Calculated properties

gas-phase dissociative electron attachment e⁻ + SiCl3(OtBu) → SiCl3⁻ + OtBu | CCSD(T)//ωB97X-D3(BJ) (remark: not checked against measurements) | thermochemical threshold energy at 0 K 2.30 eV
interstitial H in amorphous In-Ti oxide (In:Ti = 5:1), charge -1, as a hydroxyl whose O is bonded to Ti at 2.19 Å, In at 2.19 Å, In at 2.49 Å, In at 2.58 Å, with the next O 1.79 Å from H | r²SCAN (remark: a learned potential made the glass; this method's wavenumbers just missed their lab check) | harmonic O-H stretch wavenumber 3515 cm-1 | O-H bond length 0.976 Å | Bader charge of H 0.58 e
indium gallium zinc oxide (R3m), As-for-O substitution, 1×10²⁰ cm⁻³ neutral defects on Ga1Zn3-coordinated oxygen sites of the ordered structure, 1 unpaired spin each | r²SCAN + T-matrix and Boltzmann transport (remark: this method missed its lab check; leaves out scattering by the defect's spin or reorientation; the real, disordered material conducts heat much less well) | mean phonon-defect scattering rate from the mass change alone (0.5 THz) 0.0043 ns⁻¹ | mean phonon-defect scattering rate from the mass change alone (1 THz) 0.075 ns⁻¹ | mean phonon-defect scattering rate from the mass change alone (1.5 THz) 0.46 ns⁻¹ | mean phonon-defect scattering rate from the mass change alone (2 THz) 1.9 ns⁻¹ | mean phonon-defect scattering rate from the mass change alone (3 THz) 12 ns⁻¹ | mean phonon-defect scattering rate from the mass change alone (4 THz) 23 ns⁻¹
cadmium telluride, Os-for-Cd substitution, net magnetization 1 μB (q = +1), 2 μB (q = 0) | HSE (remark: the spin is unsure) | mass-weighted displacement ΔQ between the charge states (+1/0) 5.40 amu^½ Å | largest displacement of an atom between the charge states (+1/0) 0.19 Å
8-formula-unit perovskite CaTiO3 cell containing 1 Bi and 1 Li in place of Ca atoms, stress-free Pm cell, most stable ordering found, pseudocubic frame with a ≤ b ≤ c, single-domain state at 0 K, strain held fixed | r²SCAN+rVV10 with PBEsol's Born charges and ε∞ (remark: this method missed its lab check; the perovskite cell's tilts and polarity may come from its cation order; the cell is polar, so this may be a frozen ferroelectric's response; r2SCAN+rVV10 overestimates undoped CaTiO3's permittivity) | lowest principal static permittivity 52.7 | middle principal static permittivity 142 | highest principal static permittivity 180
4H-silicon carbide (P6_3mc), Be-for-C substitution, 4H, C(k) site, q = -1, S = 1/2, approx. Cs symmetry | r²SCAN on HSE06 geometries | net spin on all the Be atoms 0.31 electrons | net spin on all the C atoms 0.32 electrons | net spin on all the Si atoms 0.37 electrons
CH3OH adsorbed on the Mo(110) surface precovered with 1.8 × 10^14 CH2CHCHCH2/cm², surface cell area 1.12 nm² | rev-vdW-DF2 (remark: the layer has a lower arrangement that the search missed) | net Bader charge on the adsorbate -0.06 e | work function change on adsorption -0.44 eV | highest harmonic wavenumber of the adsorbate 3319 cm-1
gas-phase dissociative ionization e⁻ + AsCl2(OiPr) → AsCl(OiPr) + Cl⁺ + 2 e⁻ | PBE0-D3(BJ)//ωB97X-D3(BJ) (remark: not checked against measurements) | thermochemical threshold energy at 0 K 16.37 eV
luzonite AlGa3As4 (P-43m), W-for-Ga substitution, ordered phase of the alloy | r²SCAN (remark: this charge state isn't settled) | distance from the W atom to its nearest neighbour, As (charge 0) 2.46 Å | displacement of the W atom from the lattice site (charge 0) 0.01 Å
pristine (001) facet of m-HfO2, C atom (bonded to 3 H and N; one of 2 alike) of intact adsorbed SiMe3(NMe2), surface coverage 0.95 nm⁻² | r²SCAN ΔSCF on r²SCAN+rVV10 geometries (remark: its lab check passed, but had no case like this; the surface is metastable, as it has a lower form; a bond of the surface opens) | core-level C 1s binding energy (from the vacuum level of the adsorbate-free surface, calibrated to one measured line) 291.43 eV
amorphous indium gallium oxide with an atomic In:Ga ratio of 2:1, In atom (bonded to 5 O; 3.76 Å from the defect) at interstitial H (charge -1; as H on metal; nearest metals In at 1.8 Å, Ga at 2.5 Å, Ga at 2.8 Å, Ga at 2.9 Å and Ga at 3.0 Å) | r²SCAN (remark: not checked against measurements; a learned potential made the glass; usually not the lowest form at this charge; includes a lasting rearrangement of the glass; without the cell's charged background, about 0.2 eV higher per unit of positive charge; with the core hole its sign may differ) | initial-state In 1s binding-energy shift (relative to its element's mean in the defect-free film) -0.05 eV | initial-state In 1s binding-energy shift (relative to the same atom without the defect) 0.33 eV
amorphous HfO2 film on amorphous In2O3, O atom (bonded to 4 In at 2.08 to 2.21 Å; 2.0 Å from the defect's centre; 3.8 Å into the amorphous In2O3 from the interface) at an O vacancy (charge +2; 2.6 Å into the amorphous In2O3 from the interface) in a stack | HSE (remark: one small model of the interface; includes a wider rearrangement of the stack) | intrinsic-atomic-orbital (IAO) charge of O (ground state) -0.82 e